Calculated properties

crystal	space group	case	functional	result
TlCu2BiCl6	R-3	Sb substituting for Bi, 1 in 4	DFT (PBEsol)	substitutional energy 0.5 eV
Hf3Zr2S5Se5	No. 8	atomically thin sheet, 2 monolayers	HSE06+D3(BJ)	ionization energy 6.4 eV